Simulation summary

SiSSe (Ima2), at 8 GPa / rVV10 / min. optical phonon freq. at Γ (imag. as negative) 113.4 cm-1
orthorhombic CsRbNiO2 (Cmcm) / PBEsol+U / computed bandgap energy 2.42 eV
tetragonal CuGaBr4 (I-4) / PET-OMAD-S+D3(BJ) (machine-learned potential) / formation energy from the elements -0.83 eV atom⁻¹
rock-salt zirconium carbide / HSE / D(E) averaged from about 0.2 eV below to about 0.2 eV above EF 0.105 states/eV per atom